Computed values

- ZrScP2 (R-3m), neutral vacant Sc site, 52-site supercell: r²SCAN average outward movement of the atoms coordinating the defect site -0.004 Å, maximum host-atom displacement Δr_max 0.036 Å